Simulation summary

Calculations on an O atom (in a molecule with no bond to the surface; bonded to C; accepting 2 H bonds from O) of intact adsorbed MeCHO on amorphous SiO₂ with 4.1 OH groups/nm² (adsorbed at an areal density of 0.69/nm²) with r2SCAN on r2SCAN+rVV10 geometries (remark: one small patch, and a learned potential made the glass; the surface is metastable, as it has a lower form; at best metastable, as a reacted form is lower; less sure, as electrons probably drifted into a level that the hole pulls down) yield a final-state Bader charge of O, including the core-hole charge of -0.67 e and a Bader electron gain ΔN of the adsorbate in response to core ionization (overestimates the transferred charge) of 0.13.

Calculations on the band of the N-C stretch of CH2 bonded to C and N (mixed with the rock of CH3 bonded to C; the lower in wavenumber of 2 such; 2 modes per cell) at the reacting site after the step Hf(NEtMe)4 → Hf(NEtMe)3* + NEtMe* on clean silicon (100) surface with p(2×2) dimer buckling (A_cell = 1.2 nm²) with PBEsol (remark: the product may have lower forms) yield a harmonic freq. (intensity-weighted avg.) of 846 1/cm.

Calculations on a Hf atom (bonded to 6 O at 1.98 to 2.29 Å; bonded to the added O; 3.0 Å into the monoclinic HfO2(010) from the electrode's outer plane) at interstitial O (2.0 Å into the monoclinic HfO2(010) from the electrode's outer plane) in a stack of monoclinic HfO2(010) between TiN(001) electrodes with 3.7 more O per nm² with r2SCAN (remark: one small model of the interface; includes a wider rearrangement of the stack) yield a ground-state QTAIM charge of Hf of 2.69 e and an on-site electron population difference, core-hole state minus ground state, in bands within ~1 eV of EF of 0.32.

Calculations on a Si atom (bonded to C and 3 Cl, and to O of the surface) of intact adsorbed Si(nPr)Cl3 on hydroxylated monoclinic HfO2(-111), with 2.3 terminal OH and 2.3 bridging OH per nm² (coverage 0.76 per nm²) with r2SCAN ΔSCF on r2SCAN+rVV10 geometries (remark: not checked against measurements; at best metastable, as a reacted form is lower) yield a core-level Si 2p3/2 binding-energy shift (relative to Si bonded to C and 3 Cl in gaseous Si(nPr)Cl3) of -0.91 eV, an initial-state part of the Si 2p3/2 shift (relative to Si bonded to C and 3 Cl in gaseous Si(nPr)Cl3) of 0.23 eV and a final-state (screening) part of the Si 2p3/2 shift (relative to Si bonded to C and 3 Cl in gaseous Si(nPr)Cl3) of -1.14 eV.

With r2SCAN on HSE06 geometries, we obtain for Co_In in bixbyite indium oxide (charge +1, spin 1/2, on the In site with 6 O at a mean 2.18 Å, about S6 symmetry, nucleus: O with 4 In at 2.12 to 2.24 Å, 4.06 Å from the atom with the most spin, mean of 6 alike) a ¹⁷O CQ of -1.29 MHz and a N↑ − N↓ in the atom's Voronoi cell of 0.004 electrons.

Calculations on Cl at the Σ11 (332)[1-10] symmetric tilt grain boundary in fcc Cu (one solute atom per 1.20 nm²) with r2SCAN (remark: this method missed its lab check) yield a ΔE_seg for the most stable segregation site, bulk Cu substitutional reference (negative = attractive) of -0.96 eV.

Calculations on the reaction Ge-H* + TiCl4 → Ge-TiCl3* + HCl (ligand exchange on a hydrogen-ended surface) on Ge(100)-(2×1), with one H on each dimer atom (1.28 nm² cell) with r2SCAN+rVV10 (remark: not checked against measurements) yield an E_ads of the unreacted molecule (negative = bound) of -0.43 eV, an energy of reaction between isolated reactants and isolated products of 0.81 eV, an energy of the adsorbed products relative to the separated reactants, before desorption of 0.60 eV and an energy needed to release the adsorbed product into the gas phase of 0.21 eV.

Calculations on the gas-phase oxidative addition Rh(hfac)(CO) + NH3 → RhH(hfac)(NH2)(CO) (hfac: hexafluoroacetylacetonate) with ωB97X-D3(BJ) yield an activation entropy ΔS‡ at 298 K and 1 bar for the singlet pathway from isolated reactants of -163.2 J/(mol K) and a zero-point vibrational energy contribution to the enthalpy of activation from separated reactants along the singlet path of -0.8 kJ mol⁻¹.

With RPBE, we obtain for Si solute at the Σ5(310)[001] STGB in fcc Al (one segregated atom for every 1.01 nm² of boundary) (remark: the same calculation in r2SCAN missed its lab check) a ΔE_seg for the most stable segregation site, bulk Al substitutional reference (negative = attractive) of -0.21 eV.

With r2SCAN+rVV10, we obtain for an unsupported monoclinic θ-Al₂O₃(001) film (C2/m, 6 cation layers) (Miller indices referred to a 11.8 × 2.9 × 5.6 Å cell, 2×1 surface cell, 2 H₂O adsorbed per 34 Å² cell on each surface) (remark: not checked against measurements; sensitive to the arrangement of H) a magnitude of the vacuum potential step across the slab of 0.00 eV and an ionization energy shift with respect to the bare film (referenced to the bulk band edge, average of both faces) of -1.21 eV.

Calculations on CH₂CHCH(ads) → C₂H₂(ads) + CH₂(ads) on IrSi(011) with Si termination, axes b < a < c with harmonic transition-state theory on optB88-vdW//rev-vdW-DF2 (remark: the same calculation in rev-vdW-DF2 missed its lab check on barriers) yield a log10(kf/s⁻¹) at 200 °C of -3.1, a log10(kf/s⁻¹) at 300 °C of -0.3, a log10(kf/s⁻¹) at 400 °C of 1.7 and a log10(k_rev/s⁻¹) at 300 °C, per site at unit coverages of 5.8.

With harmonic transition-state theory on RPBE//rev-vdW-DF2, we obtain for the dissociation of adsorbed Ru(CO)₅ into adsorbed Ru(CO)₄ and adsorbed CO on the Ru/Si-terminated (110) surface of CsCl-type RuSi (remark: it probably has a faster way to split; further bonds break past the saddle) a log10(kf/s⁻¹) at 200 °C of 9.6, a log10(kf/s⁻¹) at 300 °C of 10.1, a log10(kf/s⁻¹) at 400 °C of 10.4, a log10(k_rev/s⁻¹) at 300 °C, per site at unit coverages of -4.7 and a log10 of the reaction probability per incident gas molecule at 300 °C of -4.7.

With r2SCAN on r2SCAN+rVV10 geometries, we obtain for the reaction Si-O + H2O → Si-OH + H-O of one molecule with one Si-O bond in amorphous SiO₂ with one OH group per six Si atoms (Si₃₆O₇₅H₆ model) (representative scissile bond of 1.62 Å, attacked Si center 4-fold coordinated by O, departing O 2-fold by Si with a bond angle of 142°) (remark: barely checked against measurements; the glass is a bond-switching model; probably about 0.2 eV too low, to judge by coupled cluster on molecules) an energy of the activated complex relative to the free gas and the bare glass of 1.34 eV and a ΔE‡ relative to the molecule's lowest minimum beside the bond of 1.90 eV.

Calculations on Mg-substituted wurtzite ZnO (16.7% cation-site substitution) ((0001) film, -2% biaxial strain, one Zn₄₀Mg₈O₄₈ SQS, lowest-barrier unconstrained switching path found, 48 f.u.) with LDA (remark: not checked against measurements) yield an energy barrier for polarization reversal of 72.0 meV per formula unit.

Calculations on interstitial N at the coherent twin boundary on (112) in tantalum (Im3̄m, #229) (after a lateral shift from the ideal structure) with PBEsol on r2SCAN geometries (remark: not checked against measurements; may be too low, as whole planes slid; may not be converged with the cell's size) yield an E_seg at the most favorable fault site, negative for attraction to the fault of -0.539 eV.

Calculations on Zr on Al's site paired with one Al vacancy in zirconium trialuminide (Pm3̄m, #221) with RPBE (remark: not checked against measurements) yield an association energy for Al vacancy and Zr on Al's site (energy cost of separating the pair) of -0.06 eV.